DFT results

CaMgAl (Imma, No. 74); DFT (PBEsol); mass density 2.12 g/cm³; density of states at the Fermi energy 0.59 per eV per atom
BeThO₃ (P2₁, No. 4); r2SCAN+rVV10; mass density 7.72 g/cm³; cohesive energy 7.30 eV per atom